DFT-r2SCAN run on Sc2HfPd3Ge3 [Amm2] finished: mean atomic volume = 17 Å³ per atom
DFT-HSE06 run on Hf2MnIr2PtAl2 [P-4m2] finished: density of electronic states g(E) within roughly 0.4 eV on either side of the Fermi level = 0.193 states/eV per atom
DFT-PBEsol run on CaLaY2Ru [P4/mmm], neutral Ca vacancy, 30-atom cell, from the pure elements finished: E_form = 1.2 eV
DFT-HSE06 run on Mg4Pt2Ag(10-11) surface [R-3m, #166], 11.5 Å thin film (remark: doubtful) finished: density of electronic states g(E) within roughly 0.2 eV on either side of the Fermi level = 0.307 states/eV per atom